We ran ωB97M-V//r²SCAN+rVV10 on Si2Cl6 adsorbed on a full inhibitor layer of (dimethylamino)trimethylsilane (bound by SiMe3(NMe2) + H* → SiC3H9* + C2H7N; 2.8 per nm²), less one molecule per cell, on OH-terminated amorphous SiO2 (4.1 OH nm⁻²) (1.45 nm² of surface per supercell) (remark: not checked against measurements; one patch of a glass that a learned potential made; the slab has a lower form) and found that its molecular adsorption energy (negative if bound) is -0.66 eV.
When loss of the cyclo-CCHCHCHCHCH ligand from Mo(cyclo-CCHCHCHCHCH)(C6H6)* to the Mo(110) surface, leaving Mo(C6H6)* is calculated with harmonic transition-state theory on r²SCAN+rVV10//rev-vdW-DF2 (remark: the same calculation in rev-vdW-DF2 missed its lab check on barriers; the barrier may be too low, as DFT didn't follow the whole path; the barrier may be far too high, as the path may not begin at the reactant's lowest pose), the log10 of the forward rate constant in s⁻¹ at 200 °C is 0.4, the log10 of the forward rate constant in s⁻¹ at 300 °C is 2.7, the log10 of the forward rate constant in s⁻¹ at 400 °C is 4.3 and the log10 of the reverse reaction rate per site in s⁻¹ at unit coverages and 300 °C is 5.6.
When Ta on Mo's site in free-standing monolayer MoS2 (2H) under 4% biaxial tension is calculated with r²SCAN+rVV10 with spin–orbit coupling (remark: such values missed their lab check), the ε(0/-) − E_v is 0.44 eV, the E_c − ε(0/-) is 0.43 eV and the position of the 0/-1 defect transition level relative to E_vac is -5.46 eV.
When ScCl3(OH2) → ScCl2(OH2) + Cl (gas phase) is calculated with r²SCAN-D4//ωB97X-D3(BJ) (remark: not checked against measurements), the bond cleavage energy at 0 K is 5.27 eV.
When the gas-phase dissociation CoI(CO)2 → CoI(CO) + CO is calculated with r²SCAN-D4//ωB97X-D3(BJ) (remark: not checked against measurements), the bond cleavage energy at 0 K is 1.32 eV.
We ran rev-vdW-DF2 on the loss of one H atom from adsorbed CH3C(CH)CH3 to the W(110) surface, leaving CH3C(C)CH3* and H* (remark: this method missed its lab check) and found that its energy barrier for the surface reaction from the adsorbed initial state is 0.34 eV.
When the gas-phase reaction B(tBu)Cl2 → BHCl2 + Me2C=CH2 is calculated with PBE0-D3(BJ) (remark: the same calculation in ωB97M-V missed its lab check), the one-step activation enthalpy at 298 K is 158.5 kJ/mol and the one-step activation entropy at 298 K and 1 bar is -18 J/(mol K).
When an O atom (bonded to 2 In and 2 Zn at 1.99 to 2.23 Å) (the lower in coupling of 2 such) in non-crystalline In–Ga–Zn oxide with [In]:[Ga]:[Zn] = 5:1:3 (undefected host, quenched structure no. 4) is calculated with LAK on r²SCAN geometries (remark: such values missed their lab check; a learned potential made the glass; the sign means little, as η is near 1), the ¹⁷O C_Q is -2.49 MHz.
When the gas-phase reaction RuBr3 + SiH4 → RuHBr2 + SiH3Br is calculated with ωB97M-V//PBE0-D3(BJ) (remark: not checked against measurements; oxidative addition wasn't searched), the enthalpy of activation at 298 K (one step, relative to separated reactants) is 3.6 kJ/mol, the ΔG^‡ at 298 K, 1 bar for one step, referenced to isolated reactants is 47 kJ/mol, the ΔG^‡ at 500 K, 1 bar for one step, referenced to isolated reactants is 77 kJ/mol and the ΔG^‡ at 700 K, 1 bar for one step, referenced to isolated reactants is 106 kJ/mol.
We ran DFT (r2SCAN) on an O atom (bonded to 2 In and 1 Zn; 3.42 Å from the defect) at interstitial H (charge -1; as a hydroxyl; nearest metals Zn at 2.4 Å, Ga at 2.9 Å, In at 2.9 Å, In at 2.9 Å and In at 3.0 Å) in non-crystalline In–Ga–Zn oxide with [In]:[Ga]:[Zn] = 2:1:1 (remark: not checked against measurements; a learned potential made the glass; it may ionize in a larger cell; metals trap two of the electrons, and in HSE06 such forms are almost never as stable as charge +1; without the cell's charged background, about 0.2 eV higher per unit of positive charge; with the core hole its sign may differ) and found that its initial-state chemical shift of the O 1s binding energy from its mean in the defect-free film is -0.86 eV and its O 1s binding energy shift in the initial-state approximation, relative to the same atom without the defect is -0.68 eV.
We ran r²SCAN + T-matrix and Boltzmann transport on a Cl-on-N substitution in wurtzite AlN (neutral charge state, relaxed off-site Cl, defect density 1e20 cm^-3) (remark: this method missed its lab check; the change in the bonds probably reaches beyond the atoms calculated) and found that its avg. phonon-defect scattering rate (ΔM only, f = 2 THz) is 0.074 ns⁻¹, its avg. phonon-defect scattering rate (ΔM only, f = 3 THz) is 0.41 ns⁻¹, its avg. phonon-defect scattering rate (ΔM only, f = 4 THz) is 1.5 ns⁻¹, its avg. phonon-defect scattering rate (ΔM only, f = 6 THz) is 13 ns⁻¹, its avg. phonon-defect scattering rate (ΔM only, f = 8 THz) is 30 ns⁻¹ and its avg. phonon-defect scattering rate (ΔM only, f = 12 THz) is 20 ns⁻¹.
When a W interstitial in rutile TiO2 is calculated with r²SCAN with HSE06 band edges (remark: a lower state may be missing; the guest may have taken a host atom's site; such peaks were too low in GaN), the vertical emission energy for radiative hole capture by the +4 state is 1.78 eV.
We ran r²SCAN ΔSCF on r²SCAN+rVV10 geometries on an F atom (bonded to Xe) of intact adsorbed XeF2 on am-Al2O3 with a surface F concentration of 7.2 at./nm² (adsorbed at a surface density of 0.90 × 10¹⁴ per cm²) (remark: not checked against measurements; one small patch, and a learned potential made the glass; the surface is metastable, as it has a lower form; at best metastable, as a reacted form is lower) and found that its F 1s BE shift, initial-state part (reference: F bonded to Xe in gas-phase XeF2) is 2.36 eV.
We ran PBE0-D3(BJ) on gaseous TaF4(NMe2) and found that its μ is 3.68 D, its E(HOMO) is -7.88 eV, its calculated HOMO/LUMO gap, ΔE_H-L is 5.75 eV, its zero point energy is 240.1 kJ/mol, its S⦵(298 K) is 434 J/(mol K) and its ω of the strongest IR band (harmonic) is 640 cm^-1.
When the reaction of RhH(CO)4 with HCOOH to form Rh(HCOO)(CO)4 and H2 in the gas phase is calculated with ωB97X-D3(BJ), the Rh–H bond distance (reacting bond, first reactant) is 1.58 Å, the first-reactant Mayer bond order for the Rh–H bond that undergoes reaction is 0.78, the first reactant's Hirshfeld charge on rhodium is 0.16 e, the internuclear distance of the reacting H–O bond in the second reactant is 0.97 Å and the Mayer bond order in reactant 2 of the H–O bond involved in the reaction is 0.95.
We ran DFT (r2SCAN) on hexagonal LaMgCu2 (P63/mmc) (cell and coordinates from the r²SCAN meta-GGA) and found that its ballistic-limit conductance per cross-sectional area, current crossing the (0001) plane is 0.372 ×10¹⁵ S/m², its ballistic-limit conductance per cross-sectional area, current crossing the (10-10) plane is 0.651 ×10¹⁵ S/m², its ballistic-limit conductance per cross-sectional area, current crossing the (11-20) plane is 0.654 ×10¹⁵ S/m² and its ballistic-limit conductance per cross-sectional area, current crossing the (10-11) plane is 0.625 ×10¹⁵ S/m².